Q: What does r2SCAN give for tin at the nickel position (Sn_{Ni}) in rhombohedral Ba3NiO4 in R-3c (1/4 substitution)?
A: The lattice constant a is 7.836 Å, the lattice constant c is 17.11 Å, the mean distance from the doped site to its 3 nearest neighbours is 2.036 Å and the change in volume per atom is 2.868 %.

Task: estimate the MS-PBEl result for tetragonal La2ScTe2S2 in I4/mmm (remark: doubtful: it includes the strain energy of another functional's geometry).
Answer: formation energy -1.78 eV/atom

Task: estimate the HSE06 result for cubic PtPdAuBi in F-43m (remark: doubtful).
Answer: density of states within about 0.4 eV of the Fermi level 0.304 states/eV per atom

Q: What does HSE06 give for orthorhombic Pd2Cu3Ga8 in Cmmm (remark: doubtful: it includes the strain energy of another functional's geometry)?
A: The formation energy is -0.29 eV/atom.

Task: estimate the PBEsol result for tetragonal YZrGe in P4/nmm.
Answer: lowest optical phonon at the zone centre (negative if imaginary) 97.76 cm⁻¹

Task: estimate the PET-OMat-S (machine-learned potential) result for Sb substituting for Ga in Heusler Co2MnGa in Fm-3m (1 in 8).
Answer: substitution energy 0.55 eV

Task: estimate the HSE06 result for rhombohedral HNiOCl in R3m (remark: doubtful: it includes the strain energy of another functional's geometry).
Answer: formation energy -1.24 eV/atom

Q: What does MEAM (force field) give for monoclinic CoNi4Al5 in C2/m (remark: doubtful: it relaxed to a cell whose proportions differ from the given one's by over 8%)?
A: The bulk modulus is 157 GPa.